{"compound": "Rb2Li4O3", "space_group": "C2/m", "method": "r2SCAN+U", "formation energy per atom [eV/atom]": -1.66}
{"compound": "AgI", "space_group": "Fm-3m", "method": "r2SCAN", "formation energy per atom [eV/atom]": -0.27, "experiment": "AgI (phase not stated): formation enthalpy -62 kJ/mol (298 K)"}